Calculated properties

| Crystal | Space group | System | Theory | Result |
|---|---|---|---|---|
| ordered Hf0.25Zr0.25Ti0.5IrSi | Pm, No. 6 | [100]–[010] shear strain: +3% | PBE | density of states within about 0.4 eV of the Fermi level 0.601 states/eV per atom; energy relative to the unstrained cell 4.814 meV/atom; shear stress 3.353 GPa |
| MgZn5O6 | P3m1, No. 156 | -1% strain applied along the [1-100] axis | HSE06@PBE | calculated band gap 2.79 eV |
| Ti2HfCN2 | Imm2, No. 44 | -0.5% strain applied along the [100] axis | PBEsol | longest distance from Ti to its first shell of neighbours 2.207 Å; mean transverse strain 0.114 % |
| shandite-type Co3InSnS2 | - | +1.5% equibiaxial strain in (11-20) | rev-vdW-DF2 | volume 16.2 Å³ per atom |
| epsilon-FeSi | P213 | -1% biaxial strain in the (111) plane | MACE-MPA-0 (machine-learned potential) | energy relative to the unstrained cell 2.746 meV/atom; mean in-plane stress, positive in tension -4.165 GPa |
| ordered Ba0.5Sr0.5ZrO3 | Imm2, No. 44 | -1% equibiaxial strain in (010) | PBEsol | lattice constant a 5.802 Å; lattice constant b 8.289 Å; lattice constant c 5.816 Å; density 5.978 g/cm³; mean distance to the nearest neighbour 2.177 Å; shortest distance from Ba to its first shell of neighbours 2.628 Å |
| Y2NP | R-3m | +1.6% uniaxial strain along [1-100] | PBEsol | volume 18.0 Å³ per atom |
| InGaAlAs3 | Cm, No. 8 | - | PBE+D3 | hole mass (harmonic mean over directions) 0.077 m_e |